Q: What does HSE06 give for zircon-type O4SiZr (+2% biaxial strain in the (110) plane)?
A: The calculated smallest direct gap is 6.662 eV.

Q: What does PBEsol give for SiTe2 (space group I-42d) (-0.8% uniaxial strain along [001])?
A: The calculated smallest direct gap is 1.274 eV.

Task: estimate the M05-2X result for Cd4SSe2Te (space group Amm2).
Answer: calculated smallest direct gap 3.374 eV

Q: What does HISS+SOC give for Na2UO4 (space group I4/mmm)?
A: The calculated smallest direct gap is 4.904 eV.

Task: estimate the HISS result for NaAg2InCl6 (space group R3) (-3% biaxial strain in the (0001) plane).
Answer: calculated smallest direct gap 3.974 eV

Q: What does GW (G₀W₀@HSE06) give for Sc2SeTe2 (space group Cc)?
A: The calculated smallest direct gap is 1.752 eV.

Q: What does mBEEF give for Ga4N2PAs (space group I-4)?
A: The calculated smallest direct gap is 1.278 eV.

Q: What does HSE06 give for stannite Ag2S4SnZn (+1% biaxial strain in the (001) plane)?
A: The calculated smallest direct gap is 1.366 eV, the strain-induced change in total energy is 0.888 meV per atom and the mean in-plane stress (negative in compression) is 0.606 GPa.

Task: estimate the HSE06@PBE result for SiSe2 (space group I-42d).
Answer: calculated smallest direct gap 3.238 eV

Q: What does DD-RSH-CAM give for GeMgN2O8 (space group C2/m)?
A: The calculated smallest direct gap is 5.571 eV.

Task: estimate the HSE06 result for Mg4N6NbTa (space group Cm) (+2.4% biaxial strain in the (100) plane).
Answer: calculated smallest direct gap 3.997 eV

Task: estimate the HSE06 result for Pb2SSnTe2 (space group P3m1) (-0.8% biaxial strain in the (0001) plane).
Answer: calculated smallest direct gap 0.772 eV, strain-induced change in total energy 0.884 meV per atom and mean in-plane stress (negative in compression) -0.563 GPa

Task: estimate the LDA result for MgO6TeZr (space group P312) (+3% biaxial strain in the (11-20) plane, other dimensions held).
Answer: calculated smallest direct gap 2.382 eV

Task: estimate the HSE06 result for InGaAl2N4 (space group R-3m) (-3% uniaxial strain along [0001]).
Answer: calculated smallest direct gap 3.860 eV

Q: What does HSE06 give for Cs3AgBr2 (space group I4/mmm)?
A: The calculated smallest direct gap is 2.039 eV.

Q: What does r2SCAN+D3(BJ)-ATM give for Cd3Nb2O8 (space group C2/m)?
A: The calculated smallest direct gap is 3.809 eV.